Computed values

At the WC level, the point defect Ru(Rh) in rhombohedral InO₆RhSr₃ (R-3c) (sublattice concentration 1/4) shows a calculated largest Eg near the Fermi energy of 0.813 eV and a calculated energy separation between the highest filled and lowest empty states of 0.000 eV. At the LDA level, the point defect v(Rh)× in cubic CdO₄Rh₂ (Fd-3m) (calculated in a cell of 28 atoms) (remark: doubtful: the moment doesn't fit the electron count, so bands are partly filled on this k-mesh) shows a net μ_spin per cell of 0.646 μ_B and a largest local spin magnetic moment μ_spin of 0.106 μ_B. Measurements on CdCu2S4Sn (I-42m) find a band gap of 1.38 eV (tetragonal). According to HISS, černýite (CdCu₂S₄Sn) (remark: doubtful) has a calculated largest Eg near the Fermi energy of 1.548 eV. According to PBEsol+SOC, trigonal Co₃NiRh₂ (P3m1) has a density of states N(E) averaged over approximately EF ± 0.2 eV of 1.225 states/eV per atom, a largest local spin magnetic moment μ_spin of 1.730 μ_B and a highest atom-resolved orbital moment mL in absolute value of 0.083 μ_B. At the LDA level, orthorhombic BW shows a density of states N(E) averaged over approximately EF ± 0.4 eV of 0.383 states/eV per atom. According to GGA-PBEsol, the (11-20) surface of KBiSe2 (R3m) (6.3 Å film) has an E_vac − E_VBM of 4.40 eV. At the MACE-MPA-0 (machine-learned potential) level, rhombohedral InSSc₂ (R-3m) shows a bulk modulus B of 76 GPa. According to LDA, Sc4InAl (P-6m2) (remark: doubtful: it includes the strain energy of another functional's geometry) has a formation energy of -0.41 eV per atom.